Simulation summary

GGA-PBEsol predicts that GaCu₃Te₄ (I4̄2m, No. 121) has a density of states within about 0.2 eV of the Fermi energy of 0.583 states/eV per atom, a Hill shear modulus of 13.22 GPa, a modulus of elasticity (Hill average) of 37.01 GPa, an elastic stiffness c11 of 70.77 GPa, an elastic stiffness c12 of 56.58 GPa and an elastic stiffness c13 of 56.47 GPa.
vdW-DF-C09 gives GaIrV₃Te₈ (R3m, No. 160) a theoretical VBM–CBM gap of 0.00 eV.
LDA (VWN) gives Au₂AgCo₃Sb₆ (R3̄, No. 148) a density of states within about 0.4 eV of the Fermi energy of 0.681 states/eV per atom.
HSE gives ordered Hg₀.₄Zn₀.₆S (R3m, No. 160) (-1% uniaxial strain along [1-100]) an a of 3.935 Å, a unit-cell parameter c of 49.27 Å, a calculated density of 5.671 g cm⁻³, a mean nearest-neighbour distance of 2.386 Å, a minimum first-shell coordination distance d_min of S of 2.333 Å and a maximum first-shell S–neighbour separation r_max of 2.527 Å.